* 3C-SiC, Fe_C defect, charge +1, 1 unpaired electron, Fe relaxed off the site, like an interstitial beside a vacancy, no free-carrier scattering, 1e20 defects/cm³: r2SCAN + T-matrix and Boltzmann transport (remark: this method missed its lab check on dopants that give free carriers; the defect's scattering is probably a little low; leaves out scattering by the defect's spin or reorientation; may not be converged in the phonon mesh) LTC at 300 K with the defect modelled solely by changes in interatomic force constants 204 W/(m K)
* cubic InP [F-43m, #216], Mo_In defect, charge +1, 2 unpaired electrons, no free-carrier scattering, 1e20 defects/cm³: PBEsol (partly with r2SCAN force constants) + T-matrix and Boltzmann transport (remark: the same calculation in r2SCAN missed its lab check on dopants that give free carriers; the defect's scattering is probably a little low; leaves out scattering by the defect's spin or reorientation) LTC at 300 K with the defect modelled solely by changes in interatomic force constants 28.2 W/(m K)
* zinc blende InAs, S_As defect, charge +1, no free-carrier scattering: HSE06 (partly with r2SCAN force constants) + T-matrix and Boltzmann transport (remark: the same calculation in r2SCAN missed its lab check on dopants that give free carriers; the defect's scattering is probably a little low) kL (300 K, defect conc. 1e17 cm⁻³) 27.3 W/(m K), lattice component of the thermal conductivity at 300 K with 1 × 10¹⁸ defects per cm³ 27.2 W/(m K), phonon contribution to the thermal conductivity at 300 K with 1 × 10¹⁹ defects per cm³ 26.7 W/(m K), lattice contribution to the thermal conductivity at 300 K with 1 × 10²⁰ defects per cm³ 23.1 W/(m K), lattice thermal conductivity κL (300 K, 1e21 defects/cm³) 13.6 W/(m K)
* diamond-cubic Ge [Fd-3m, #227], Ti_Ge defect, neutral, 1e20 defects/cm³: PBEsol (partly with r2SCAN force constants) + T-matrix and Boltzmann transport (remark: the same calculation in r2SCAN missed its lab check; from a small supercell, whose images affect the defect strongly; the host's gap nearly or wholly closes in this functional) lattice thermal conductivity at 300 K with defect scattering from the mass difference only 48.4 W/(m K), LTC at 300 K with the defect modelled solely by changes in interatomic force constants 25.3 W/(m K)
* alpha-Ga2O3, P_O defect, charge -1, no free-carrier scattering, 1e20 defects/cm³: r2SCAN + T-matrix and Boltzmann transport (remark: this method missed its lab check on dopants that give free carriers; the defect's scattering is probably a little low) κ_lat perpendicular to c at 300 K 12.4 W/(m K), c-axis lattice thermal conductivity κL at 300 K 13.3 W/(m K)
* c-BAs, Fe_i defect, neutral, 2 unpaired electrons, 1e20 defects/cm³: HSE06 (partly with r2SCAN force constants) + T-matrix and Boltzmann transport (remark: the same calculation in r2SCAN missed its lab check; leaves out scattering by the defect's spin or reorientation; from a small supercell, whose images affect the defect strongly) lattice thermal conductivity κL at 300 K for a boundary mean free path of 20 nm 17.1 W/(m K), lattice thermal conductivity κL at 300 K for a boundary mean free path of 100 nm 41.2 W/(m K), lattice thermal conductivity κL at 300 K for a boundary mean free path of 1000 nm 81.1 W/(m K)
* bixbyite In2O3 [Ia-3], V on In's site, C2-symmetric In site, charge +2, no free-carrier scattering: HSE06 (partly with r2SCAN force constants) + T-matrix and Boltzmann transport (remark: the same calculation in r2SCAN missed its lab check on dopants that give free carriers; the defect's scattering is probably a little low) kL (300 K, defect conc. 1e17 cm⁻³) 12.8 W/(m K), lattice component of the thermal conductivity at 300 K with 1 × 10¹⁸ defects per cm³ 12.7 W/(m K), phonon contribution to the thermal conductivity at 300 K with 1 × 10¹⁹ defects per cm³ 12.4 W/(m K), lattice contribution to the thermal conductivity at 300 K with 1 × 10²⁰ defects per cm³ 10.4 W/(m K), lattice thermal conductivity κL (300 K, 1e21 defects/cm³) 6.11 W/(m K)
* zinc-blende AlAs [F-43m], Zr on Al's site, charge +1, no free-carrier scattering, 1e20 defects/cm³: r2SCAN + T-matrix and Boltzmann transport (remark: this method missed its lab check on dopants that give free carriers; the defect's scattering is probably a little low) lattice thermal conductivity κL at 300 K for a boundary mean free path of 20 nm 6.81 W/(m K), lattice thermal conductivity κL at 300 K for a boundary mean free path of 100 nm 13.5 W/(m K), lattice thermal conductivity κL at 300 K for a boundary mean free path of 1000 nm 22.2 W/(m K)
* ZnInGaO4 (zinc indium gallium oxide) [R3m, #160], B_Ga defect, ordered model, neutral, averaged over directions: HSE06 (partly with r2SCAN force constants) + T-matrix and Boltzmann transport (remark: the same calculation in r2SCAN missed its lab check; the real, disordered material conducts heat much less well) kL (300 K, defect conc. 1e17 cm⁻³) 25.4 W/(m K), lattice component of the thermal conductivity at 300 K with 1 × 10¹⁸ defects per cm³ 25.3 W/(m K), phonon contribution to the thermal conductivity at 300 K with 1 × 10¹⁹ defects per cm³ 24.8 W/(m K), lattice contribution to the thermal conductivity at 300 K with 1 × 10²⁰ defects per cm³ 21.1 W/(m K), lattice thermal conductivity κL (300 K, 1e21 defects/cm³) 12.5 W/(m K)
* monoclinic HfO2 [P21/c], Mo on Hf's site, charge +2, no free-carrier scattering, 1e20 defects/cm³, averaged over directions: HSE06 (partly with r2SCAN force constants) + T-matrix and Boltzmann transport (remark: the same calculation in r2SCAN missed its lab check on dopants that give free carriers; the defect's scattering is probably a little low; the host's anharmonic force constants fit less well than usual) lattice thermal conductivity κL at 300 K for a boundary mean free path of 20 nm 4.84 W/(m K), lattice thermal conductivity κL at 300 K for a boundary mean free path of 100 nm 7.36 W/(m K), lattice thermal conductivity κL at 300 K for a boundary mean free path of 1000 nm 10.2 W/(m K)
* zinc blende BN, Mo_B defect, charge +1, 2 unpaired electrons, no free-carrier scattering, 1e20 defects/cm³: r2SCAN + T-matrix and Boltzmann transport (remark: this method missed its lab check on dopants that give free carriers; the defect's scattering is probably a little low; leaves out scattering by the defect's spin or reorientation) lattice thermal conductivity κL at 300 K for a boundary mean free path of 20 nm 56.1 W/(m K), lattice thermal conductivity κL at 300 K for a boundary mean free path of 100 nm 136 W/(m K), lattice thermal conductivity κL at 300 K for a boundary mean free path of 1000 nm 227 W/(m K)
* wurtzite GaN [P63mc], B on Ga's site, neutral, 1e20 defects/cm³, averaged over directions: HSE06 (partly with r2SCAN force constants) + T-matrix and Boltzmann transport (remark: the same calculation in r2SCAN missed its lab check; from a small supercell, whose images affect the defect strongly) lattice thermal conductivity at 300 K with defect scattering from the mass difference only 169 W/(m K), LTC at 300 K with the defect modelled solely by changes in interatomic force constants 177 W/(m K)